Simulation summary

Task: estimate the PBEsol result for Ar diffusion within the Σ5 symmetric tilt grain boundary with (310) boundary plane and [001] tilt axis in fcc Rh (remark: the same calculation in r2SCAN missed its lab check; may depend on the cell's width).
Answer: migration activation energy E_m of interstitial(cy) Ar parallel to [001] 1.60 eV